Simulation summary

- amorphous InGaZnO4 of low density (4.75 g/cm³), O atom (neighbours In at 2.08 Å (which has 5 O), In at 2.09 Å (6 O), In at 2.12 Å (5 O)), defect-free, quenched sample 6, 1 eV broadening, energy scale calibrated to ZnO's measured peak: r²SCAN with a full core hole (remark: such values missed their lab check; a learned potential made the glass) leading-edge position of the O K-edge XAS at σ_abs = 0.25 Mb 531.06 eV, O K-edge XAS centroid (528–548 eV) 538.04 eV, 1st peak energy in O K-XANES (of 2 peaks) 532.5 eV, energy of the 2nd of 2 peaks in the O K-edge XANES 537.8 eV